Computed values

| crystal | space group | system | method | energy relative to the unstrained cell [meV/atom] | uniaxial stress, positive in tension [GPa] |
|---|---|---|---|---|---|
| ScInS3 | No. 11 | +1.5% uniaxial deformation along [010] | r2SCAN+D3(BJ) | 1.255 | 1.102 |
| rock-salt SrO | Fm-3m | +1% uniaxial strain along [110] | PET-OMAD-S (machine-learned potential) | 0.694 | 1.332 |